Simulation summary

Q: What does r2SCAN+SOC give for a neutral tungsten vacancy (VW) (site 3 of 3) in orthorhombic MoW2Ta3 (#65) (relative to the pure elements, supercell of 36 atoms) (remark: doubtful: it includes the strain energy of another functional's geometry)?
A: The formation energy E_f is 3.32 eV.

Q: What does DFT (PBEsol) give for a neutral palladium-on-silver antisite (PdAg) in tetragonal Ag2Au9Pd (#123) (relative to the pure elements, supercell of 24 atoms)?
A: The formation energy E_f is -0.18 eV.

Task: estimate the MACE-MPA-0 (machine-learned potential) result for a neutral tantalum-on-arsenic antisite (TaAs) (5-fold site) in monoclinic tantalum diarsenide (TaAs2) (#12) (As-rich limit, 36-atom supercell) (remark: doubtful).
Answer: formation energy E_f 4.02 eV

Task: estimate the hybrid DFT (HSE06) result for a neutral gold-on-platinum antisite (AuPt) in monoclinic Au8Pt4Ca (#12) (relative to the pure elements, supercell of 26 atoms) (remark: doubtful: it includes the strain energy of another functional's geometry).
Answer: formation energy E_f 0.09 eV

Q: What does r2SCAN+SOC give for a neutral vanadium vacancy (Vac_V) (next to 5 Ru and 9 V) in trigonal RuV2 (#164) (V-rich limit, 36-atom supercell) (remark: doubtful: it includes the strain energy of another functional's geometry)?
A: The formation energy E_f is 3.18 eV.

Q: What does r2SCAN+rVV10 give for a neutral H interstitial in ScAgH4Cr2O10 (P-1) (36-atom cell, from the pure elements)?
A: The formation energy E_f is -0.44 eV.

Task: estimate the SevenNet-l3i5 (machine-learned potential) result for a neutral C vacancy in Zr4CO (Pnc2) (24-atom cell, from the pure elements).
Answer: formation energy E_f 1.58 eV

Task: estimate the WC result for a neutral O vacancy (site 2 of 8) in SiO2 (P1) (24-atom cell, O-rich) (remark: doubtful: it includes the strain energy of another functional's geometry).
Answer: formation energy E_f 5.54 eV